Calculations on an unsupported 2.26-nm-thick nanosheet with (111) faces, made of Pt in Fm-3m, No. 225 (10 atomic layers) with r2SCAN on rescaled PBEsol geometries (remark: this method missed its lab check on elements' work functions) yield a work function of 5.77 eV.
With RPBE on rescaled r2SCAN geometries, we obtain for an unsupported 0.64-nm-thick nanosheet with (001) faces, made of RhSi in Pnma, No. 62 (8 atomic layers, both faces Si-terminated and cut 0.93 Å above the next Rh layer) (remark: this method missed its lab check on elements' work functions) a work function of 4.74 eV.